crystal  symmetry  case  theory  remark  result
gas-phase reaction SiI3OCH(CH3)2 → SiI2OCH(CH3)2 + I  -  -  RPBE//PBE0-D3(BJ)  not checked against measurements  298 K enthalpy of reaction 241.0 kJ/mol
aqueous cleavage of the Si-O bond of SiF2-O in the ring SiF2O(SiH2O)4 (a cluster model of SiO2) by HF with H3O⁺  -  3 further explicit waters, etchant at 1 mol/L, its parts already together, associative path  r2SCAN-D4/SMD//B3LYP-D4  this method missed its lab check  Gibbs free energy of the reactant complex relative to the separated reactants at 25 °C 36.8 kJ/mol; Gibbs free energy difference ΔG at 25 °C of transition state 1 (Si-F formation accompanied by H transfer) with respect to the sum of the isolated reactants 51.0 kJ/mol; Gibbs free energy of the first intermediate (adduct) relative to the separated reactants at 25 °C 35.8 kJ/mol; ΔG(IM2) relative to isolated reactants (adduct, T = 25 °C) 48.0 kJ/mol; G(product complex) − G(separated reactants) at 25 °C 31.4 kJ/mol
monoclinic (P21/c) Hf0.5Zr0.5O2 with Mg on 3.12% of the cation sites and compensating vacancies on 1.56% of the O sites  -  clamped to the polar phase's (001) plane at +1% biaxial strain, in its own lowest orientation, one quasi-random Zr16Hf15MgO63 cell  LDA  not checked against measurements  shortest cell edge in the pseudocubic setting 5.046 angstrom; pseudocubic lattice parameter b_pc, with a_pc ≤ b_pc ≤ c_pc 5.192 angstrom; length of the longest pseudocubic cell edge 5.240 angstrom
Ti(0001) with 0.8 F per nm² on its terrace  -  etch step *Ti + *F → TiF(g) (the Ti is an adatom, and takes F from the terrace), 1.19 nm² cell  r2SCAN+rVV10  r2SCAN+rVV10's magnetism here may be an artefact; the open-shell product is less sure  ΔE_ZPE for the reaction to the separated products -0.04 eV
glassy HfSiO4  -  reaction Hf-O + NH3 → Hf-NH2 + H-O of one molecule with one Hf-O bond, lowest found in a search over such bonds  r2SCAN on r2SCAN+rVV10 geometries  the same calculation in r2SCAN+rVV10 missed its lab check on reaction energies; a learned potential made the glass; the search is unsure in glasses with a metal; the attacked bond doesn't fully break  energy change on reaction, starting from the free gas and the gas-free glass (negative when favoured) -0.80 eV
Y dopant on the Zr site at the 180° (100) domain wall in orthorhombic Pca2_1 ZrO2  -  with the tetragonal pattern reversed and the polar layers in register, charge -1, defect at (0, 0, 0) of the non-polar parent's cell, one defect per 51 Å² of wall  HSE06 on r2SCAN+rVV10 geometries  not checked against measurements; uncorrected for its images' field, which can attract the wall  defect binding energy at the domain wall, where positive values favour binding 0.096 eV; absolute energy difference between the two domains 0.001 eV
RuAl  Pm-3m  B migration by the interstitial mechanism  RPBE on rescaled r2SCAN geometries  not checked against measurements  3D migration energy barrier E_m without zero-point correction 1.31 eV; ZPE-corrected 3D migration barrier (ZPE from r2SCAN) 1.26 eV
amorphous Ga-Zn oxide (Ga:Zn = 5:1)  -  Ga atom (bonded to 5 O; 3.93 Å from the defect) at an O vacancy (charge 0; the missing O was bonded to 3 Ga; nearest metals Ga at 1.4 Å, Ga at 1.5 Å, Ga at 2.1 Å, Ga at 3.2 Å and Ga at 3.3 Å)  HSE06 on r2SCAN geometries  such values missed their lab check; a learned potential made the glass  C_Q(⁷¹Ga) 13.6 MHz
the gas-phase reaction RuCp2 + Si(NH2)4 → Ru(NHSi(NH2)3)Cp + CpH  -  second reactant: a molecular model of an amino group; surface modeled: silicon nitride  ωB97X-D3(BJ)  the new group bends back onto the metal, which a surface may not allow  reaction entropy ΔS_r (298 K, 1 bar) 43.2 J/(mol K); ZPE contribution to the enthalpy of reaction -3.2 kJ/mol
non-crystalline In-Zn oxide of metal composition In:Zn = 1:2  -  O atom (bonded to 3 Zn; 3.24 Å from the defect) at an O vacancy holding two H (charge +2; as one H on metal and a hydroxyl; the missing O was bonded to 2 In and 2 Zn; nearest metals Zn at 2.0 Å, In at 2.1 Å, In at 2.6 Å, Zn at 3.0 Å and Zn at 3.0 Å)  r2SCAN  such values missed their lab check; a learned potential made the glass  ¹⁷O C_Q 4.60 MHz; EFG tensor asymmetry 0.35
amorphous Al2O3 with one added Ni atom  -  charge 0, mean over cells  r2SCAN  a learned potential made the glass  Bader charge of Ni in the initial state of the migration -0.03 e; M_tot at the migration IS 0 μB; NN distance of Ni (initial state, IS, of the migration path) 1.86 angstrom; strain energy of the amorphous host at the initial state of the hop 0.77 eV
amorphous InGaZnO4 of low density (4.75 g/cm³)  -  In atom (bonded to 4 O and 1 H; to 5 O without the defect; 2.12 Å from the defect) at interstitial H (charge -1; as H on metal; nearest metals Zn at 1.6 Å, In at 2.1 Å, Zn at 2.1 Å, Ga at 3.0 Å and In at 3.2 Å)  HSE06 on r2SCAN geometries  such values missed their lab check, which had only other elements; a learned potential made the glass; usually not the lowest form at this charge  ¹¹⁵In C_Q -169 MHz
F on O's site in amorphous In-Zn oxide (In:Zn = 1:1)  -  at an O site originally bonded to Zn at 1.86 Å, Zn at 1.88 Å, In at 2.07 Å  HSE06  a learned potential made the glass; not checked against measurements; one site in one model  O vacancy filling energy relative to ½F2 (q = 0 empty, q = +1 filled, E_F at the CBM, negative if exothermic) -4.05 eV; O vacancy filling energy relative to ½F2 (q = +2 empty, q = +1 filled, E_F at the CBM, negative if exothermic) -4.88 eV
AlN(0001), with NH2 on three in four of the top Al atoms and NH3 on the rest, after replacing 1.0 NH2 per nm² by Cl  -  reaction NH2(surface) + HCl(g) → Cl(surface) + NH3(g), 1.00 nm² cell  HSE06//r2SCAN+rVV10  not checked against measurements; the polar slab has an unscreened field  average reaction energy from zero to this coverage -1.12 eV
interstitial hydrogen near the interface between amorphous HfO2 and the underlying amorphous InGaZnO4  -  0.5 Å into the amorphous HfO2 from interface 1, bonded to 1 O at charge +1, bonded to 1 In + 1 Zn at charge -1  HSE06  one site in one model; shallow levels aren't counted  q for E_VBM ≤ E_F ≤ E_CBM in a-InGaZnO4 1 e
Si (silicon)  Fd-3m  B interstitial at the 30° Shockley partial dislocation, Burgers vector 1/6⟨112⟩, line along ⟨110⟩, glide plane (111), core structure: glide set, with its core atoms paired along the line, one defect per 15.4 Å of line  HSE06 on r2SCAN geometries  not checked against measurements  equilibrium charge state q at the dislocation core for E_F = E_VBM + E_g/2 0.00 e; lowest-formation-energy charge state in the bulk crystal, E_F at midgap 1 e; ε(+1/0) − E_VBM,bulk at the core 0.42 eV; ε(0/-1) − E_VBM,bulk at the core 0.60 eV; +1/-1 charge-state transition energy in the bulk crystal, away from the dislocation, referenced to the bulk valence band edge 0.89 eV